First-principles data

Q: What does DFT-LDA give for magnesium- and titanium-codoped wurtzite GaN, with 8.33% and 8.33% of cation sites occupied, respectively ((0001) film, ε$_{xx}$ = ε$_{yy}$ = +2%, single SQS cell (Ga$_{40}$Mg$_4$Ti$_4$N$_{48}$), single ferroelectric domain) (remark: not checked against measurements)?
A: The elastic constant C11 is 303 GPa, the elastic constant C12 is 112 GPa, the elastic constant C13 is 100 GPa, the elastic constant C33 is 300 GPa and the elastic constant C44 is 90 GPa.

Q: What does HSE06 hybrid DFT give for wurtzite AlN with Gd on 41.7% of the cation sites (stress-free, one quasi-random Al28Gd20N48 cell, single domain) (remark: not checked against measurements)?
A: The elastic constant C11 is 213 GPa, the elastic constant C12 is 114 GPa, the elastic constant C13 is 115 GPa, the elastic constant C33 is 199 GPa and the elastic constant C44 is 63 GPa.

Task: estimate the r2SCAN+rVV10 result for wurtzite AlN doped with 8.33% Dy on the cation sites (fully relaxed, single Al$_{44}$Dy$_4$N$_{48}$ SQS, single domain) (remark: not checked against measurements).
Answer: elastic constant C11 358 GPa, elastic constant C12 141 GPa, elastic constant C13 116 GPa, elastic constant C33 332 GPa and elastic constant C44 109 GPa

Q: What does DFT-LDA give for polar orthorhombic (Pca21) Hf0.5Zr0.5O2 with Lu on 12.5% of the cation sites and Nb on 12.5% of the cation sites (stress-free, one quasi-random Hf12Zr12Lu4Nb4O64 cell, single domain, axis 1 the long one and 3 along the polarization as counted from fluorite) (remark: not checked against measurements)?
A: The elastic constant C11 is 391 GPa, the elastic constant C22 is 389 GPa, the elastic constant C33 is 368 GPa, the elastic constant C23 is 131 GPa, the elastic constant C13 is 123 GPa and the elastic constant C12 is 159 GPa.

Task: estimate the DFT-LDA result for wz-AlN with Zr and compensating vacancies on 6.25% and 2.08% of the cation lattice sites, respectively ((0001) film, ε$_{xx}$ = ε$_{yy}$ = -2%, single SQS cell (Al$_{44}$Zr$_3$N$_{48}$), single ferroelectric domain) (remark: not checked against measurements).
Answer: elastic constant C11 387 GPa, elastic constant C12 172 GPa, elastic constant C13 122 GPa, elastic constant C33 342 GPa and elastic constant C44 97 GPa

Q: What does r2SCAN+rVV10 give for polar orthorhombic (Pca21) ZrO2 with Ca on 3.12% of the cation sites and compensating vacancies on 1.56% of the O sites (stress-free, one quasi-random Zr31CaO63 cell, single domain, axis 1 the long one and 3 along the polarization as counted from fluorite) (remark: not checked against measurements)?
A: The elastic constant C11 is 362 GPa, the elastic constant C22 is 373 GPa, the elastic constant C33 is 370 GPa, the elastic constant C23 is 124 GPa, the elastic constant C13 is 113 GPa and the elastic constant C12 is 145 GPa.

Q: What does r2SCAN meta-GGA give for wurtzite GaN with Mg on 37.5% of the cation sites and W on 12.5% of the cation sites (stress-free, one quasi-random Ga24Mg18W6N48 cell, single domain) (remark: not checked against measurements; the gap is narrow, which makes responses unsure)?
A: The elastic constant C11 is 244 GPa, the elastic constant C12 is 106 GPa, the elastic constant C13 is 81 GPa, the elastic constant C33 is 181 GPa and the elastic constant C44 is 67 GPa.

Q: What does HSE06 hybrid DFT give for gallium- and gadolinium-codoped wurtzite AlN, with 16.7% and 16.7% of cation sites occupied, respectively (fully relaxed, single Al$_{32}$Ga$_8$Gd$_8$N$_{48}$ SQS, single domain) (remark: not checked against measurements)?
A: The elastic constant C11 is 302 GPa, the elastic constant C12 is 134 GPa, the elastic constant C13 is 113 GPa, the elastic constant C33 is 300 GPa and the elastic constant C44 is 88 GPa.